Calculated properties

GGA-PBEsol gives the band of the Hf-O stretch of O bonded to Hf and Mg (mixed with the Mg-O stretch of O bonded to Hf and Mg; one mode per cell) at the reacting site after the step Mg-O-H* + HfCl4 → Mg-O-HfCl3* + HCl (earlier: MgCp2 binds at O-H and loses Cp as CpH, then H2O replaces the grafted group's Cp with OH, releasing CpH) on hydroxylated α-cristobalite SiO2(101) (single silanols, 4.9 OH/nm²) (lateral cell size 1.6 nm²) (remark: such values missed their lab check in r2SCAN+rVV10; the product may have lower forms) a harmonic vibrational frequency of 916 cm^-1.